r²SCAN+rVV10 predicts that SiH3(NMe2) adsorbed on fluorinated bixbyite Y2O3(111), with 9.3 F per nm² (coverage 0.52 per nm², intact) (remark: one of several forms of this termination) has a net Bader charge on the adsorbate of 0.09 e and a vacuum level shift on adsorption of 0.19 eV.
r2SCAN gives a near-interface N vacancy complexed with 2 H atoms at Al2O3/GaN(0001) (d = 1.5 Å into GaN, interface 1: Ga-polar GaN(0001)/Al2O3) (remark: one site in one model; one charge is only metastable; an unsure charge correction; the same calculation in HSE06 missed its lab check) a transition level above valence band of GaN (-1/-3) of 3.21 eV and a transition level above valence band of GaN (-2/-3) of 3.21 eV.
r2SCAN gives Cl bound to the C vacancy in WC [No. 187] (chlorine with 6 W and 8 C in its coordination shell) a shortest Cl-W distance of 2.31 Å, a shortest Cl-C distance of 2.84 Å and a distance of Cl from the nearest ideal C site (a vacated one) of 0.00 Å.
DD-r²SCAN predicts that Fe_{Mg} in MgO [No. 225] (spin magnetic moments of 5 and 4 μB in charge states +1 and 0, respectively) (remark: the carrier changes its orbital on the way; such barriers missed their lab check, and real ones can be far lower) has a Marcus capture barrier (electron capture at charge +1) of 1.87 eV, a classical capture barrier from the configuration-coordinate curves (hole capture at charge 0) of 1.68 eV and a Marcus capture barrier (hole capture at charge 0) of 1.48 eV.
r²SCAN + Landauer transport gives W occupying Si sites at the (131) twin plane in C54 TiSi2 (1.37 solutes/nm², a < b < c setting) (remark: this method missed its lab check on pure metals' clean boundaries; may not be converged) a specific resistance added to the clean boundary's of -0.020 fΩ m², a specific resistance of 1.92 fΩ m², a mean electron reflection probability of 54.5 % and a Landauer conductance per area of 0.2837 ×10¹⁵ S/m².
r2SCAN gives an O atom (bonded to 3 In at 2.07 to 2.09 Å) in amorphous ternary oxide containing indium and gallium in a mole ratio of 1 to 5 (pristine, quenched model 3) (remark: such values missed their lab check; a learned potential made the glass) a quadrupole coupling C_Q of ¹⁷O of 4.34 MHz and a field-gradient asymmetry η of 0.20.
transition-state theory on PBEsol with r²SCAN+rVV10's prefactor gives a single Ag adatom at a B step (with a triangular microfacet) of Mg(0001) (remark: the same calculation in r2SCAN+rVV10 missed its lab check on barriers; the adatom is metastable, as it's lower once it enters or rearranges the surface; only a scale, as the barrier is under 3 kT) a rate per path of hopping on the terrace (25 °C) of 5e+11 s⁻¹, a rate per path of hopping on the terrace (100 °C) of 6.1e+11 s⁻¹, a rate per path of hopping on the terrace (250 °C) of 7.6e+11 s⁻¹ and a rate per path of hopping on the terrace (400 °C) of 8.6e+11 s⁻¹.
PBE0-D3(BJ)//ωB97X-D3(BJ) predicts that the gas-phase dissociative ionization e⁻ + W(CO)5(py) → W(CO)4(py)⁺ + CO + 2 e⁻ (py: pyridine) (remark: not checked against measurements) has a thermochemical threshold energy at 0 K of 8.97 eV.
transition-state theory on rev-vdW-DF2//r²SCAN+rVV10 predicts that the etch step (*N)3SiF + HF(g) + H2O(g) → (*N)2SiF2 + *NH + H2O(g) (HF breaking the Si-N back bond, with H2O as the proton's relay) on a-Si3N4 surface model with 4.3 NH2 sites and 4.3 NH sites per nm² (at the silicon atom that originally has one 1.61 Å Si-F bond and 1.74, 1.74 and 1.75 Å Si-N bonds, losing the 1.74 Å bond, 1.16 nm² per cell) (remark: r2SCAN+rVV10 missed its lab check on barriers; a higher saddle may lie on the way; a lower path may exist; its edge-sharing tetrahedra may be unusually reactive; one patch of a glass that a learned potential made; one site of one small amorphous model; the surface is metastable, as it has a lower form) has a log10 of the rate constant of crossing the barrier in s⁻¹ (from the adsorbed state, 25 °C) of -23.4, a log10 of the rate constant of crossing the barrier in s⁻¹ (from the adsorbed state, 250 °C) of -7.5 and a log10 of the rate constant of crossing the barrier in s⁻¹ (from the adsorbed state, 600 °C) of 1.1.
r2SCAN predicts that AlP:Te (F-43m, [Te] = 1.5×10²¹ cm⁻³, 6.25% of the P sublattice) (periodic charge-neutral doping, pristine r2SCAN lattice constants, SOC not included) (remark: not checked against measurements) has a shift on doping of the lowest level into which the conduction band edge splits of -0.377 eV, a spectral weight of the lowest level into which the conduction band edge splits of 33 %, a shift on doping of the second-lowest level into which the conduction band edge splits of 0.035 eV and a spectral weight of the second-lowest level into which the conduction band edge splits of 66 %.
PBEsol on HSE06 geometries predicts that the (Li_{Zn} + Zn_{Ga}) complex in InGaZnO4 [No. 10] (Ga and Zn ordered in rows, charge -1, spin 1/2, about C1 symmetry, nucleus: O with 1 Li at 1.95 Å and 2 Zn at 1.97 to 2.01 Å, with the most spin) has an isotropic ¹⁷O hyperfine coupling a of -26.9 MHz, an axial ¹⁷O hyperfine coupling b (A∥ = a + 2b) of -95.2 MHz, a quadrupole coupling eQVzz/h of ¹⁷O of -10.2 MHz and a net spin on the atom (in its Voronoi cell) of 0.647 electrons.
PBEsol on HSE06 geometries predicts that the (Al_{Ga} + Fe_{Ga}) complex in β-Ga2O3 (charge 0, spin 5/2, on the Ga site with 6 O at a mean 2.00 Å and the Ga site with 6 O at a mean 2.00 Å, about C1 symmetry, nucleus: O with 3 Ga at 1.86 to 2.08 Å and 1 Fe at 2.05 Å, 2.05 Å from the atom with the most spin) has an isotropic ¹⁷O hyperfine coupling a of -10.0 MHz, an axial ¹⁷O hyperfine coupling b (A∥ = a + 2b) of -2.95 MHz, a quadrupole coupling eQVzz/h of ¹⁷O of -2.66 MHz and a net spin on the atom (in its Voronoi cell) of 0.104 electrons.